Simulation summary

Formula; Space group; Functional; Elastic shear modulus [GPa]; Young's modulus (Y) [GPa]
La₅Ge₄; Pnma; r2SCAN; 27; 70
Y₄TeS₂; R-3m; r²SCAN+D4; 41; 104